First-principles data

Q: What does HSE06 hybrid DFT give for NbSe2Br2 in P-1, #2?
A: The calculated smallest direct band-gap energy Eg,dir is 1.95 eV.